Computed values

titanium on the aluminum site near the interface of a-Al2O3 on a-InGa3Zn2O8 (a-InGa3Zn2O8 side, 0.0 Å from interface 1, site with 5 O nearest neighbors) was studied in HSE06 (remark: one site in one model; shallow levels aren't counted), where its stable charge across the gap of amorphous InGa3Zn2O8 equals 1 e.